Rh2AgAu3Zn6 (I4mm) by PET-OMAD-S (machine-learned potential) → bulk modulus 139 GPa
SnCdPb2Te4 (R3m, No. 160) by MS1 (remark: doubtful: it includes the strain energy of another functional's geometry) → energy of formation -0.3 eV per atom